Simulation summary

- CeCoAl (space group C2/m), neutral Co vacancy: r²SCAN ΔM_tot per vacancy 1.39 Bohr magnetons